Simulation summary

| Compound | Case | Functional | Remark | Result |
|---|---|---|---|---|
| single Ta atom on unsupported pristine trigonal-prismatic (1H) monolayer WSe2 at 6% equibiaxial tensile strain | where it lands | r2SCAN+rVV10 | this method missed its lab check | distance from the sheet's mid-plane 3.04 Å |
| one Pb atom on free-standing monolayer h-BN with a six-atom hole (one ring) | where it lands | r2SCAN+rVV10 | this method missed its lab check | distance from the sheet's mid-plane 0.35 Å |
| one Xe atom on a free-standing graphene sheet with the six carbons of one ring removed | at the transition state for passing through | r2SCAN+rVV10 | - | distance from the sheet's mid-plane 0.44 Å; lateral distance from the defect's centre 0.00 Å; Bader charge of Xe 0.23 e; shortest distance from the guest Xe to the sheet's C 2.97 Å; widening of the opening (mean in-plane move of the nearest atoms away from the guest) 0.01 Å; largest displacement of an atom of the sheet 0.01 Å |
| one H atom on free-standing graphene with a 21.8° tilt boundary of pentagons and heptagons | where it lands | r2SCAN+rVV10 | - | distance from the sheet's mid-plane 1.46 Å; Bader charge of H 0.07 e; magnetic moment in the PAW sphere of H 0.00 μB; shortest distance from the guest H to the sheet's C 1.11 Å; largest displacement of an atom of the sheet 0.74 Å; net spin moment 0.00 μB |